| compound | symmetry | system | experimental value | functional | remark | result |
|---|---|---|---|---|---|---|
| orthorhombic intermetallic BaMg5Cu2 | #71 | - | - | r²SCAN | - | atomic volume 23.8 Å³ per atom |
| triclinic O16Si7Tc | #1 | - | - | r²SCAN | the magnetic order is undecided | total magnetic moment per atom 0.04 Bohr magnetons per atom |
| monoclinic gallium selenide Ga2Se5 | #12 | - | - | the study of doping limits (r2SCAN+rVV10, against HSE06's band edges) | - | n-type Fermi-level pinning position below the conduction band edge 0.807 eV; p-type Fermi level limit above E_v 0.32 eV |
| orthorhombic intermetallic SrRhBi2 | #63 | - | - | r2SCAN+rVV10 | - | enthalpy of formation -0.56 eV/atom |
| Ca23PdHf4O32 | Cmmm | - | - | r²SCAN | - | maximum local magnetic moment 1.26 μ_B; μ_0M_s 0.00 T; FM stabilisation energy against the most favourable competing order -5 meV per magnetic atom |
| SmAgO2 | R-3m | (01-12) surface | - | r²SCAN | 4f levels left out | E_vac − E_VBM 5.19 eV |
| UZrC2 | R-3m | - | - | DFT-LDA | - | G-modulus 118 GPa; Young's modulus of elasticity 302 GPa |
| monoclinic thallium manganese chloride Tl2MnCl4 (001) surface | #11 | - | - | r2SCAN+rVV10 | - | specific surface energy 0.22 J m-2 |
| cubic scandium aluminum boride Sc3AlB (210) surface | #221 | - | - | r²SCAN | - | vacuum work function 2.87 eV |
| orthorhombic perovskite O3SrU (001) surface | - | - | - | r²SCAN | - | specific surface energy 0.77 J m-2 |
| Mn2Mo3O8 | P63mc | - | density 5.85 g/cm³ (X-ray lattice constants) | HSE | - | calculated direct band gap 2.68 eV; crystallographic density D_x 5.89 g cm⁻³ |
| monoclinic In12O28PSb3 | #12 | - | - | HSE | - | total magnetic moment per atom 0.00 Bohr magnetons per atom |
| tetragonal LiNiO4Sb | #91 | - | - | r2SCAN+U | - | G-modulus 64 GPa; Young's modulus of elasticity 161 GPa |
| orthorhombic barium calcium silicide BaCaSi (101) surface | #62 | - | - | r²SCAN | - | E_vac − E_VBM 2.34 eV |
| β-Li2O3Sn | - | - | - | r²SCAN | - | hydrogenic donor binding energy 26.1 meV; effective Bohr radius of a hydrogenic donor 14.3 Å; static dielectric constant for point-charge screening 19.0 |
| triclinic BeCd15Mg8S8Se16 | #1 | - | - | HSEsol | - | calculated E_gap 2.44 eV |